Simulation summary

| compound | space group | system | method | remark | isotropic part of the zinc-67 hyperfine coupling [MHz] | axial component (A∥ − A_iso)/2 of the ⁶⁷Zn hyperfine tensor [MHz] |
|---|---|---|---|---|---|---|
| B4 zinc(II) oxide | - | vacancy–Cu complex (V_Zn–Cu_Zn), charge -1, spin 1, about Cs symmetry, nucleus: Zn with 4 O at 1.94 to 1.99 Å, 3.21 Å from the atom with the most spin, mean of 2 alike | DD-PBE0 on HSE06 geometries | the isotropic part lacks core polarization | -5.30 | -0.57 |
| monoclinic IGZO | P2/m, No. 10 | N–Ga complex (N_O–Ga_Zn), Ga and Zn ordered in rows, charge +1, spin 1/2, on the O site with 2 Ga and 2 Zn at a mean 2.03 Å, about Cs symmetry, nucleus: Zn with 4 O at 1.93 to 2.02 Å, 2.55 Å from the atom with the most spin | DFT-HSE06 | the isotropic part lacks core polarization | -16.4 | 2.05 |